Computed values

With r2SCAN+rVV10, we obtain for Ni substituting for Fe in MnFe<sub>2</sub>Co<sub>9</sub> in P4/mmm (12.5% Ni) a density of states within about 0.4 eV of the Fermi energy of 0.717 states/eV per atom, a DOS spin polarization near E<sub>F</sub> of -63.27 %, a total magnetization of the cell of 99.67 μ_B and a largest atomic spin magnetic moment of 3.621 μ_B. With DFT-r2SCAN, we obtain for Sr substituting for Zr in ZrSi<sub>2</sub> in C2/c (1 in 10) a density of states within about 0.4 eV of the Fermi energy of 0.196 states/eV per atom. With GFN1-xTB (tight binding), we obtain for Ga substituting for Si (site 2 of 3) in SiC in C2 (1 in 15) a density of states within about 0.4 eV of the Fermi energy of 0.192 states/eV per atom. With DFT-PBEsol, we obtain for In substituting for Zn in Ca<sub>3</sub>Ni<sub>7</sub>Zn<sub>2</sub> in C2/m (1 in 6) a density of states within about 0.4 eV of the Fermi energy of 0.776 states/eV per atom. With DFT-r2SCAN, we obtain for a neutral Rh vacancy in NbRh<sub>2</sub>Zn in I4/mmm (32-atom cell) a density of states within about 0.4 eV of the Fermi energy of 0.431 states/eV per atom. Calculations on Ba<sub>2</sub>Au<sub>5</sub>Ag<sub>5</sub> in Pmmm with DFT-r2SCAN yield a density of states within about 0.4 eV of the Fermi energy of 0.368 states/eV per atom. With DFT-PBEsol, we obtain for a neutral Ti-on-Ta antisite in TiTaCo<sub>3</sub>Cu in R3m (24-atom cell) a density of states within about 0.4 eV of the Fermi energy of 1.353 states/eV per atom. Calculations on Ca substituting for Pd in Pd in Fm-3m (1 in 27) with DFT-HSE06 yield a density of states within about 0.4 eV of the Fermi energy of 1.209 states/eV per atom. With r2SCAN+rVV10, we obtain for Y<sub>4</sub>FeGa<sub>12</sub> in Im-3m (remark: doubtful) a density of states within about 0.4 eV of the Fermi energy of 0.297 states/eV per atom and a DOS spin polarization near E<sub>F</sub> of -28.54 %. Calculations on BaSrMg<sub>2</sub>In<sub>6</sub> in C222 with DFT-HSE06 yield a density of states within about 0.4 eV of the Fermi energy of 0.252 states/eV per atom, a Hill-averaged shear modulus G<sub>H</sub> of 28.77 GPa, an E<sub>Hill</sub> of 69.37 GPa, a highest phonon frequency at q = 0 for the cell used in the calculation of 209.0 cm⁻¹, a Poisson's ratio (Voigt–Reuss–Hill average) of 0.205 and a longitudinal acoustic velocity (polycrystalline average) of 3.744 km/s. Calculations on a neutral Ca vacancy (next to 3 Ca, 12 Ni and 1 Y) in Ca<sub>3</sub>YNi<sub>8</sub> in Cm (36-atom cell) with HSEsol yield a density of states within about 0.4 eV of the Fermi energy of 0.453 states/eV per atom. Calculations on NbP in P2<sub>1</sub>/m with mTASK yield a density of states within about 0.4 eV of the Fermi energy of 0.446 states/eV per atom.